First-principles data

* Nb11W in Immm, orthorhombic, neutral missing Nb atom (site 3 of 5), periodic cell with 36 atoms: DFT (r2SCAN) greatest distance moved by any host atom 0.207 angstrom
* TiRhCoSn in F-43m, cubic: GAM (remark: not the ground state) calculated VBM–CBM gap 0.00 eV
* SnSbTe3 in P21/m, monoclinic, 2D form, 1-layer-thick film: DFT (LDA) work function Φ 5.10 eV
* TiPdNiAu in I-4m2, tetragonal: DFT-PBEsol bulk modulus B 200 GPa
* Al5In2GaSb4As4 in P1, triclinic: SevenNet-l3i5+D3(BJ) (machine-learned potential) Hill-averaged shear modulus G_H 13.76 GPa, VRH-averaged elastic modulus E 38.13 GPa, Γ-point frequency of the computational cell's topmost phonon branch 368.3 cm⁻¹, mixing energy relative to Al5Ga3Sb4As4 and Al5In3Sb4As4 in the Cm structure 1.765 meV per atom, VRH Poisson's ratio 0.386, Vickers hardness predicted by an empirical model 2.077 GPa
* LaBiO4 in C2/c, monoclinic, (001) face, 10.3 Å thick film: SCAN+rVV10 (remark: doubtful: it includes the strain energy of another functional's geometry) γ_surf 1.18 J m-2
* HfNb11 in Cmmm, orthorhombic, (010) face, 20.9 Å thick film: r²SCAN+SOC calculated VBM–CBM gap 0.00 eV
* ThPtIn in P-62m, hexagonal, neutral antisite Th on the In sublattice, periodic cell with 27 atoms: DFT (r2SCAN) average outward relaxation of the first-neighbor shell around the defect 0.057 angstrom, greatest distance moved by any host atom 0.138 angstrom
* NaAuO2 in Cmcm, orthorhombic, neutral interstitial O, relative to the pure elements, supercell of 48 atoms: DFT-PBEsol formation energy E_f 0.71 eV
* RhPt2Zn3 in P4/mmm, (101) surface, 11.4 Å film: vdW-DF3-opt2 near-Fermi-level density of states (DOS, window half-width ≈ 0.2 eV) 0.374 states/eV per atom
* W2Mo in Cmcm, (001) surface, 8.9 Å film: DFT (LDA) (remark: doubtful) near-Fermi-level density of states (DOS, window half-width ≈ 0.2 eV) 0.859 states/eV per atom
* NdTe3 in Cmcm, orthorhombic: LDA+U (remark: doubtful: the run may have ended in a false, metastable or unconverged electronic or spin state) near-Fermi-level density of states (DOS, window half-width ≈ 0.2 eV) 1.371 states/eV per atom, near-E_F spin polarization 62.44 %, largest local spin magnetic moment μ_spin 3.243 μ_B
* CsNaCd2Sb2 in P-3m1, trigonal: DFT-PBEsol bulk modulus B 26 GPa
* NbPtPd4 in Cmmm, orthorhombic: hybrid DFT (HSE06) calculated VBM–CBM gap 0.00 eV
* ScFeCo2Sb2 in Pmn21, orthorhombic, Pd-for-Co substitution (next to 1 Fe, 4 Sb and 3 Sc), 1 out of 8: DFT (r2SCAN) near-Fermi-level density of states (DOS, window half-width ≈ 0.4 eV) 0.448 states/eV per atom, near-E_F spin polarization 38.52 %, net spin magnetic moment per cell 13.03 μ_B, largest local spin magnetic moment μ_spin 3.152 μ_B
* CaScS2 in R-3m, Cd substituting for Ca, 1 in 7: MGGAC near-Fermi-level density of states (DOS, window half-width ≈ 0.4 eV) 0.439 states/eV per atom